Simulation summary

We ran r2SCAN+rVV10 on a freestanding (001)-oriented HfO₂ thin film 6 cation layers thick, cut from the ferroelectric orthorhombic Pca2_1 phase (c as the polar axis, each termination takes up 3 H₂O per cell of area 26 Å², terminations named for their as-cleaved polarity) (remark: not checked against measurements; the film left that phase as it relaxed, and what it became depends on the search) and found that its excess stress per surface in the direction of the 5.01 Å cell edge (positive values tensile) is -10.54 N/m, its excess stress per surface transverse to the 5.01 Å cell edge (positive values tensile) is -3.54 N/m and its unsigned excess shear stress τ per film face along the cell's 5.01 Å side is 0.07 N/m.